First-principles data

| compound | case | functional | remark | isotropic ²⁷Al hyperfine coupling a [MHz] | axial ²⁷Al hyperfine coupling b (A∥ = a + 2b) [MHz] |
|---|---|---|---|---|---|
| w-AlN | substitutional silicon on the nitrogen site, charge +1, spin 1, about Cs symmetry, nucleus: Al with 3 N at 1.84 to 1.87 Å and 1 Si at 2.31 Å, 2.31 Å from the atom with the most spin, mean of 2 alike | PBEsol on HSE06 geometries | the isotropic part lacks core polarization | 30.7 | 7.80 |